Calculated properties

formula, symmetry, system, functional, remark, average hole effective mass (HSE06) [m0], measured
AlGeTe, "R-3m, rhombohedral", carriers: holes, "HSE06 with spin-orbit coupling where it matters, averaged at 300 K, over all directions", -, 0.32, -
GaCd2CuTe4, "I-42m, tetragonal", -, "HSE06 with spin-orbit coupling where it matters, averaged at 300 K, over all directions", -, 0.46, -
Ga3O3(PO4), R3m, carriers: holes, "HSE06 with spin-orbit coupling where it matters, averaged at 300 K, over all directions", -, 2.95, -
Sr3Si2As4, "C2/c, monoclinic", -, "HSE06 with spin-orbit coupling where it matters, averaged at 300 K, over all directions", -, 0.62, -
cubic cadmium(II) telluride, -, -, "HSE06 with spin-orbit coupling where it matters, averaged at 300 K, over all directions", -, 0.52, "hole mass 0.66 m_e (zincblende, 77 K)"
OsSbS, "P21/c, monoclinic", -, "HSE06 with spin-orbit coupling where it matters, averaged at 300 K, over all directions", -, 1.23, -
cadmium diarsenide, "I4122, tetragonal", -, "HSE06 with spin-orbit coupling where it matters, averaged at 300 K, over all directions", -, 0.56, "hole mass 0.094 m_e (tetragonal, single crystal, longitudinal, cyclotron resonance)"
orthorhombic BeSiN2, Pna21, -, "HSE06 with spin-orbit coupling where it matters, averaged at 300 K, over all directions", -, 1.55, -
SnAg2Te2Se, "Cmc21, orthorhombic", -, "HSE06 with spin-orbit coupling where it matters, averaged at 300 K, over all directions", -, 0.69, -
AgLaBaTe3, "Pnma, orthorhombic", -, "HSE06 with spin-orbit coupling where it matters, averaged at 300 K, over all directions", -, 0.56, -
cubic indium(III) phosphide, "F-43m, cubic", -, "HSE06 with spin-orbit coupling where it matters, averaged at 300 K, over all directions", -, 0.55, hole mass 0.64 m_e (weighted average)
PrB2O4Cl, P-1, -, "HSE06 with spin-orbit coupling where it matters, averaged at 300 K, over all directions", without spin-orbit coupling, 2.60, -
InPrTe2, "R-3m, rhombohedral", -, "HSE06 with spin-orbit coupling where it matters, averaged at 300 K, over all directions", without spin-orbit coupling, 0.15, -
rock-salt BaTe, Fm-3m, -, "HSE06 with spin-orbit coupling where it matters, averaged at 300 K, over all directions", -, 0.53, -
Bi2Mg2Ba, "P-3m1, trigonal", carriers: holes, "HSE06 with spin-orbit coupling where it matters, averaged at 300 K, over all directions", -, 0.23, -
RuPS, "P21/c, monoclinic", -, "HSE06 with spin-orbit coupling where it matters, averaged at 300 K, over all directions", -, 0.81, -